Crystal	Symmetry	System	Functional	Remark	Result
Cl-terminated m-HfO2(-111) (9.2 Cl nm⁻²)	-	reaction Hf(OCH3)3* + Cl* + CH3OH(g) → Hf(OCH3)4* + HCl(g) at a top Hf atom (originally bonded to 4 O and 3 Cl), 1.31 nm² cell	HSE06-D3(BJ)//r2SCAN+rVV10	not checked against measurements; a state may be metastable; includes the strain of a crowded layer; may include a rearrangement of the surface	ΔE_rxn for the ligand-uptake step 0.10 eV
alpha-quartz silicon(IV) oxide	-	Au interstitial, net spin 1 μB at charge 0 and 0 μB at charge -1, in a metastable form at charge -1	DFT (r2SCAN)	one charge is never the lowest (negative U); this method missed its lab check	(0/-) defect level above the top of the valence band 3.95 eV; (0/-) defect level below the bottom of the conduction band 2.66 eV
bare Ru(0001) surface	-	reaction RuO4 → RuO3* + O* at a full inhibitor layer of C6H6 (bound by C6H6 → C6H6*; 2.5 per nm²), 1.57 nm² cell, gas at 10 Pa	transition-state theory on optB88-vdW//r2SCAN+rVV10	not checked against measurements; an upper limit; the inhibitors move aside, over an unknown barrier; with estimated vibrations	log10 of the reaction probability at 250 °C 0.0
diamond cubic Si	Fd-3m	interstitial H next to interstitial H, charge 0, nearly D2d symmetry	DFT (r2SCAN)	-	H–H bond length at the defect (64-site supercell, single k-point) 0.767 angstrom; net spin magnetic moment 0 Bohr magnetons
amorphous InGaZnO4 (cooled at 3 K/ps)	-	O atom (bonded to 1 In, 1 Ga and 1 Zn; 2.79 Å from the defect) at an O vacancy (charge +2; the missing O was bonded to 1 In, 1 Ga and 2 Zn; nearest metals Zn at 2.1 Å, Zn at 2.2 Å, Ga at 2.2 Å, In at 2.3 Å and Ga at 2.9 Å)	DFT (r2SCAN)	not checked against measurements; a learned potential made the glass; without the cell's charged background, about 0.2 eV higher per unit of positive charge; with the core hole its sign may differ	initial-state O 1s core-level shift (CLS) from the mean O binding energy in the defect-free film 0.01 eV; initial-state O 1s core-level shift (CLS) from the same atom's binding energy in the pristine structure 0.07 eV
amorphous In-Zn oxide (In:Zn = 5:1)	-	O atom (bonded to 3 In and 1 Zn; to 2 In and 1 Zn without the defect; 3.00 Å from the defect) at interstitial H (charge -1; as a hydroxyl; nearest metals In at 2.4 Å, In at 2.7 Å, In at 2.7 Å, In at 2.7 Å and In at 2.8 Å)	DFT (r2SCAN)	such values missed their lab check; a learned potential made the glass; it may ionize in a larger cell; metals trap two of the electrons, and in HSE06 such forms are almost never as stable as charge +1	¹⁷O quadrupolar coupling constant C_Q -3.01 MHz; EFG tensor asymmetry 0.73
a-In–Ga–Zn–O with cation ratio In:Ga:Zn = 1:3:2	-	10 non-hydroxyl O atoms (those within 4 Å of the defect) at interstitial H (charge -1; as a hydroxyl; nearest metals Ga at 2.4 Å, Zn at 2.7 Å, Ga at 2.9 Å, In at 3.1 Å and In at 3.2 Å)	DFT (r2SCAN)	not checked against measurements; a learned potential made the glass; metals trap two of the electrons, and in HSE06 such forms are almost never as stable as charge +1; includes a lasting rearrangement of the glass; without the cell's charged background, about 0.2 eV higher per unit of positive charge	mean initial-state ΔEB(O 1s) relative to the same atoms with no defect -0.15 eV
gas-phase reaction TeOF4⁻ → TeOF3⁻ + F	-	-	ωB97M-V//ωB97X-D3(BJ)	not checked against measurements	E_diss at 0 K 2.19 eV
Zr2Si	I4/mcm	0.2 at.% excess Zr	PBEsol + dilute-defect thermodynamics	the same calculation in r2SCAN missed its lab check on diffusion in compounds	effective Ea of diffusion by the Zr vacancy mechanism at 300 °C, basal plane, sum of formation and migration energies 6.53 eV
the gas-phase dissociative ionization e⁻ + AlBr3(C2H4) → AlBr2(C2H4)⁺ + Br + 2 e⁻	-	-	PBE0-D3(BJ)//ωB97X-D3(BJ)	not checked against measurements	minimum energy thermochemically required for the reaction at 0 K 10.72 eV
a-In–Ga–Zn–O with cation ratio In:Ga:Zn = 2:1:1	-	O atom (neighbours Ga at 1.90 Å (which has 4 O), In at 2.11 Å (4 O), In at 2.17 Å (5 O); 2.47 Å from the defect) at an O vacancy (charge +1; the missing O was bonded to 3 In and 1 Zn; nearest metals In at 2.1 Å, Zn at 2.2 Å, In at 2.2 Å, In at 2.6 Å and Ga at 3.3 Å)	DFT (r2SCAN)	not checked against measurements; a learned potential made the glass; it may ionize in a larger cell; this form is never the stable one in HSE06	¹⁷O a_iso -89.0 MHz; ¹⁷O HFC tensor principal value of least magnitude -84.0 MHz; principal value of A(¹⁷O) with the second-largest magnitude -84.0 MHz; largest-magnitude principal value of the ¹⁷O hyperfine tensor -99.0 MHz
α-Si3N4	P31c	C on Si's site, on the 6c site with 4 N neighbours at a mean 1.74 Å, in the growth that favours it most, with chemical potentials relative to the elements of 0 eV for C and -1.6 eV for Si	r2SCAN with HSE06 band edges	not checked against measurements	E_form at the VBM (q = 0) 4.26 eV; E_form at the VBM (q = -1) 8.66 eV; E_form at the VBM (q = -2) 13.59 eV; ΔHf (EF = E_VBM + Eg/2) 4.26 eV
pristine Mo(110)	-	N atom (bonded to H, N and C, and to Mo of the surface) of intact adsorbed 1,2,4-triazole, coverage 0.89 per nm²	r2SCAN+rVV10	-	N-H bond distance 1.02 angstrom; N–N bond length 1.46 angstrom; N-C bond distance 1.49 angstrom; adsorbate–surface N–Mo bond length 2.18 angstrom; height h above the top non-H atom of the adsorbate-free slab 2.1 angstrom
gaseous SnCl3(NHtBu)⁺	-	doublet, cation of: (tert-butylamido)trichlorotin	ωB97X-D3(BJ)	the ion is at best metastable	zero-point energy 3.856 eV
gaseous Fe(tfac)2	-	tfac: trifluoroacetylacetonato	ωB97M-V//PBE0-D3(BJ)	-	triplet energy relative to the quintet 55.8 kJ mol⁻¹
antipolar o-Hf0.5Zr0.5O2 (211) film (Pbca, freestanding, 2 cation layers thick)	-	indexed on a 10.0 × 5.2 × 5.1 Å cell, Hf and Zr in alternate planes, bare	LDA on r2SCAN+rVV10 geometries	not checked against measurements; it may have no barrier to the lower form; only metastable	E_surf (mean of both faces) 1.5 J m⁻²; energy measured from that of the bulk P21/c monoclinic structure 1071.8 meV per cation; magnitude of the vacuum potential step across the slab 0.03 eV